DFT-PBEsol gives rock-salt SnP (uniaxial [001] strain of +4.5%) (remark: without LO-TO splitting) an ω$_{max}$(Γ) of 167 cm⁻¹.
DFT (LDA) gives Ge$_{4}$Se$_{3}$S in Pc a m$_{e}$* of 0.18 mₑ.
PET-OMAD-S (machine-learned potential) predicts that CuSe in F-43m (remark: doubtful: it includes the strain energy of another functional's geometry) has an energy per atom referenced to the Cmcm structure of 18.64 meV atom⁻¹.
DFT-PBEsol gives Zn$_{5}$HgSe$_{5}$Te in P3m1 a formation energy of -0.51 eV per atom.